According to WC, CeAu₂Mg (No. 225) has an electron spin polarization in an energy window around E<sub>F</sub> of 52.65 % and a largest atomic spin magnetic moment of 0.535 μ_B.

At the rVV10 level, NbMoSeTe3 (P3m1) (+3% biaxial strain in the (0001) plane) shows an electron spin polarization in an energy window around E<sub>F</sub> of -35.23 %, a largest atomic spin magnetic moment of 0.413 μ_B, a total energy per atom referenced to zero strain of 17.89 meV atom⁻¹ and a ⟨σ<sub>∥</sub>⟩ (tension positive) of 3.535 GPa.

According to GGA-PBEsol, Au<sub>2</sub>CrO<sub>2</sub> (gold chromium oxide) (#164) (under biaxial strain of +1% in the (0001) plane, other dimensions fixed) has an electron spin polarization in an energy window around E<sub>F</sub> of 86.15 %, a largest atomic spin magnetic moment of 2.299 μ_B, a total energy per atom referenced to zero strain of 2.933 meV atom⁻¹ and a ⟨σ<sub>∥</sub>⟩ (tension positive) of 3.658 GPa.

At the r²SCAN level, KTiF<sub>2</sub>Cl<sub>2</sub> (#123) shows an electron spin polarization in an energy window around E<sub>F</sub> of 99.54 % and a largest atomic spin magnetic moment of 0.768 μ_B.

At the rev-vdW-DF2 level, Ti<sub>3</sub>Rh<sub>2</sub>Ag intermetallic (#123) shows an electron spin polarization in an energy window around E<sub>F</sub> of 3.32 % and a largest atomic spin magnetic moment of 0.353 μ_B.

According to rVV10, Ta<sub>2</sub>NbVS<sub>8</sub> (tantalum niobium vanadium sulfide) (#25) (remark: doubtful) has an electron spin polarization in an energy window around E<sub>F</sub> of -9.62 %.

According to HSE06, CoCu<sub>2</sub>In<sub>2</sub> intermetallic (#156) (at p = 4 GPa) (remark: doubtful) has an electron spin polarization in an energy window around E<sub>F</sub> of -27.95 % and a largest atomic spin magnetic moment of 2.009 μ_B.

At the r²SCAN level, CoBi<sub>2</sub>O<sub>6</sub> (cobalt bismuth oxide) (#162) shows an electron spin polarization in an energy window around E<sub>F</sub> of -94.09 %.

At the r²SCAN level, Tl<sub>2</sub>VF<sub>6</sub> (thallium vanadium fluoride) (#225) (+1.6% strain applied along the [111] axis) shows an electron spin polarization in an energy window around E<sub>F</sub> of 100 % and a uniaxial stress σ (positive in tension) of 0.226 GPa.

According to GGA-PBEsol, TiCoGe (titanium cobalt germanide) (#189) (biaxially strained by +1.2% in the (0001) plane) has an electron spin polarization in an energy window around E<sub>F</sub> of 12.23 %, a largest atomic spin magnetic moment of 0.324 μ_B, a total energy per atom referenced to zero strain of 2.380 meV atom⁻¹ and a ⟨σ<sub>∥</sub>⟩ (tension positive) of 2.324 GPa.

According to r²SCAN, Mn<sub>6</sub>Zn<sub>2</sub>CN (#225) has an electron spin polarization in an energy window around E<sub>F</sub> of -22.72 %, a highest Gamma-point phonon wavenumber of the calculated cell of 670.8 1/cm and an excess enthalpy over a mechanical mixture of Pm-3m Mn<sub>3</sub>ZnC and Pm-3m Mn<sub>3</sub>ZnN of -3.242 meV atom⁻¹.

According to r2SCAN+rVV10, Mo<sub>2</sub>NiGa intermetallic (#216) (using the Fe<sub>2</sub>NiGa cell parameters) has an electron spin polarization in an energy window around E<sub>F</sub> of 41.59 % and a largest atomic spin magnetic moment of 0.548 μ_B.

According to GGA-PBEsol, Ba₂RuSnO₆ (No. 123) (remark: doubtful) has an electron spin polarization in an energy window around E<sub>F</sub> of 6.28 % and a largest atomic spin magnetic moment of 0.204 μ_B.

At the GGA-PBEsol level, Fe<sub>3</sub>PtMn<sub>2</sub> intermetallic (#65) (using the Fe<sub>3</sub>PtPd<sub>2</sub> cell parameters) shows an electron spin polarization in an energy window around E<sub>F</sub> of -6.07 % and a largest atomic spin magnetic moment of 3.054 μ_B.

At the HSE06 level, 3C-barium ruthenate shows an electron spin polarization in an energy window around E<sub>F</sub> of -77.97 %.

According to r²SCAN, BaCoIn<sub>3</sub> intermetallic (#221) (using the BaRuIn<sub>3</sub> cell parameters) (remark: doubtful) has an electron spin polarization in an energy window around E<sub>F</sub> of 7.89 %.